Simulation summary

- AcPtAl3 in I4mm, No. 107: r2SCAN mean atomic volume 21 A^3/atom